Calculated properties

1. an α-In2Se3-type monolayer of Ga2Se3, at -1% biaxial strain, in a form with sixfold metals and the middle anion centred (AbCaB), on the polar form's lattice: r²SCAN+rVV10 (remark: not checked against measurements) energy relative to the polar form 418.95 meV per 5-atom cell
2. α-phase In2Se3 monolayer, in a form with sixfold metals and the middle anion centred (AbCaB), on the polar form's lattice: HSE06 on r²SCAN+rVV10 geometries (remark: not checked against measurements) energy relative to the polar form 198.87 meV per 5-atom cell